Computed values

When the band of the O-H stretch of OH bonded to Si (one mode per cell) at the reacting site before the step B-O-H* + Hf(NMe2)4 → B-O-Hf(NMe2)3* + HNMe2 (earlier: BCl3 binds at O-H and loses Cl as HCl, then H2O replaces the grafted group's Cl with OH, releasing HCl (twice)) on α-cristobalite SiO$_2$(101) surface with 4.9 single silanol groups per nm² (1.6 nm² cell) is calculated with PBEsol, the average length of the stretching bonds is 0.976 Å.

When the band of the Si-Ge stretch of GeH3 bonded to Si (mixed with the motion of the slab's own bonds; one mode per cell) at the reacting site after the step Ge2H6(g) → GeH3* + GeH3* (at the two atoms of one dimer (bare Si and bare Ge)) on Si(001)-(2×1):H surface (termination intact outside the sites involved) (2.4 nm² cell) is calculated with PBEsol (remark: the product may have lower forms), the average length of the stretching bonds is 2.375 Å.